Relaxed structures from a DFT study of the recoil ejection of HfS from the surface of initially bare monoclinic HfO2(-111), then modified (O replaced by S: 5.3 per nm²); 2 Hf-S and 1 S-Hf bonds to the surface and whose Hf lies 1.44 Å below the highest atom

They can include metastable forms, forms that only their symmetry keeps from distorting, and reference structures, such as a clean host or a free molecule. Many lattices were held, and may come from another functional. Learned potentials proposed many of the starting structures, and made any amorphous part.

A slab (36 Hf, 65 O and 7 S atoms), relaxed in r2SCAN with the first 36 atoms held:
108
Lattice="11.8704 0 0 -4.9449 11.0328 0 0 0 23.4" pbc="T T F"
O 7.925 3.174 2
O 2.319 6.852 2
O -3.286 10.529 2
O 10.59 0.415 2.448
O 4.985 4.093 2.448
O -0.62 7.771 2.448
O 4.385 0.5 2.553
O -1.22 4.177 2.553
O 5.045 7.855 2.553
O 8.164 0.628 2.949
Hf 9.442 2.306 2.904
O 2.559 4.306 2.949
Hf 3.837 5.984 2.904
O -3.046 7.983 2.949
Hf -1.768 9.662 2.904
O 1.771 1.988 3.135
O 8.036 5.665 3.135
O 2.431 9.343 3.135
Hf 3.791 2.556 3.16
Hf -1.815 6.234 3.16
Hf 4.451 9.911 3.16
Hf 6.25 0.095 3.445
Hf 0.579 0.316 3.425
Hf 0.645 3.773 3.445
Hf 6.844 3.994 3.425
Hf 6.91 7.45 3.445
Hf 1.239 7.671 3.425
O 5.826 2.099 3.943
O 0.221 5.776 3.943
O 6.486 9.454 3.943
O -0.571 2.208 4.154
O 5.695 5.886 4.154
O 0.089 9.564 4.154
O 8.513 3.061 4.492
O 2.908 6.738 4.492
O -2.697 10.416 4.492
O 3.708 2.845 5.122
O -1.886 6.527 5.12
O 4.387 10.203 5.118
O 6.619 0.141 5.491
O 1.011 3.827 5.49
O 7.285 7.515 5.498
O 0.234 0.276 5.716
O 6.497 3.954 5.719
O 0.892 7.62 5.726
Hf 5.475 2.021 6.029
Hf -0.121 5.693 6.021
Hf 6.15 9.38 6.023
O 4.238 0.419 6.311
Hf -0.289 2.232 6.286
O -1.375 4.099 6.318
Hf 5.98 5.909 6.289
O 4.9 7.775 6.302
Hf 0.377 9.58 6.29
O 9.636 1.678 6.511
Hf 8.528 3.514 6.485
O 4.034 5.353 6.512
Hf 2.938 7.18 6.478
O -1.578 9.046 6.522
Hf -2.67 10.886 6.495
Hf 8.384 0.092 6.7
Hf 2.778 3.757 6.727
Hf -2.825 7.456 6.713
O 1.736 1.832 7.087
O 8.023 5.502 7.081
O 2.439 9.166 7.059
O 7.222 1.91 7.2
O 1.622 5.571 7.226
O -3.975 9.301 7.235
O 4.527 2.975 7.569
O -1.071 6.646 7.562
O 5.197 10.309 7.572
O -0.342 2.527 8.388
O 5.942 6.211 8.382
O 0.356 9.822 8.374
O 8.732 3.454 8.631
O 3.177 7.142 8.621
O -2.404 10.91 8.682
O 8.069 0.007 8.754
O 2.485 3.664 8.818
O -3.134 7.394 8.772
Hf 1.339 1.717 9.347
Hf 7.453 1.941 9.327
Hf 7.663 5.378 9.314
Hf 1.885 5.642 9.346
Hf 2.094 9.011 9.268
Hf -3.69 9.356 9.347
O 5.516 1.42 9.38
O -0.028 5.108 9.487
Hf -1.167 6.83 9.549
O 6.278 8.808 9.549
Hf 4.47 3.202 9.585
Hf 5.089 10.513 9.559
O 0.172 0.088 9.697
O 6.444 3.743 9.724
O 0.859 7.414 9.705
Hf -1.3 3.54 9.839
Hf 5.028 7.212 9.862
Hf -0.515 10.802 9.923
O -2.355 5.327 10.227
O 3.939 8.984 10.226
S 9.261 1.542 10.984
S 3.699 5.294 11.007
S -1.886 8.869 11.005
S 3.234 1.663 11.103
S 6.817 6.455 11.334
S 1.307 10.138 11.321
S 0.394 2.83 11.367
